First-principles data

1. luzonite-type InGa3P4 [P-43m]: DFT-PBE E_f -0.36 eV per atom
2. trigonal Ti2ZrSrBa2O9 [P-3m1, #164]: DFT-PBEsol E_f -3.31 eV per atom
3. monoclinic ScYLa2O6 [Pm, #6]: DFT (r2SCAN) (remark: doubtful: it includes the strain energy of another functional's geometry) E_f -3.75 eV per atom
4. triclinic Mo2NbTaAs8 [P1, #1]: DFT-PBE E_f -0.36 eV per atom